Within LDA, the (100) surface of MnFe5 [P2/m] (9.6 Å film) (remark: doubtful) is found to have an electron work function of 4.43 eV.
Within GGA-PBEsol, the (110) surface of TiMoN [I41md] (7.4 Å film) is found to have an electron work function of 3.55 eV.
Within LDA, the (110) surface of MnAl [P4/mmm] (3.9 Å film) is found to have an electron work function of 4.57 eV.
A film with its surfaces parallel to the (11-20) planes of CoFe (about 9 Å thick, with Mo for the outermost Fe) was studied in r2SCAN+rVV10 (remark: doubtful), where its electron work function equals 4.28 eV.
A (001)-oriented surface of monoclinic FeMoSi2 [P2_1] (14.0 Å film) was studied in GGA-PBE (remark: doubtful), where its electron work function equals 3.64 eV.
Within r2SCAN+D3(BJ), a (110)-oriented surface of tetragonal LiBi [P4/mmm] (9.4 Å film) is found to have an electron work function of 3.73 eV.
The (110) surface of fluorite-type CoSi2 [Fm-3m] (9.4 Å film) was studied in LDA, where its electron work function equals 5.11 eV. Measurements on CoSi2 (Fm-3m) find a work function of 4.55 eV (polycrystal).
A (001)-oriented surface of B27 titanium monosilicide (9.9 Å film) was studied in rev-vdW-DF2, where its electron work function equals 4.31 eV.